Simulation summary

r2SCAN+U ΔSCF, scaled to measurement predicts that monoclinic Ca5Si2N6 (C2/c) has a predicted lowest 4f → 5d excitation energy of Eu²⁺ of 1.47 eV.
r2SCAN+U ΔSCF, scaled to measurement gives CaSiN2 (Pna21) a predicted lowest 4f → 5d excitation energy of Eu²⁺ of 2.45 eV.
r2SCAN+U ΔSCF, scaled to measurement predicts that SrHI (P4/nmm) has a predicted lowest 4f → 5d excitation energy of Eu²⁺ of 2.64 eV.
r2SCAN+U ΔSCF estimate, scaled to measurement gives demartinite (K2SiF6) (site: K1) a predicted lowest 4f → 5d excitation energy of Eu²⁺ of 4.06 eV.
r2SCAN+U ΔSCF, scaled to measurement gives rhombohedral SrSiF6 (R-3) a predicted lowest 4f → 5d excitation energy of Eu²⁺ of 3.56 eV.
r2SCAN+U ΔSCF, scaled to measurement gives KCaP (Pnma) a predicted lowest 4f → 5d excitation energy of Eu²⁺ of 2.14 eV.
r2SCAN+U ΔSCF, scaled to measurement predicts that Sr6Mg7H26 (C2/m) has a predicted lowest 4f → 5d excitation energy of Eu²⁺ of 2.39 eV.
r2SCAN+U ΔSCF, scaled to measurement predicts that orthorhombic BaCaSiO4 (Pnma) has a predicted lowest 4f → 5d excitation energy of Eu²⁺ of 3.24 eV.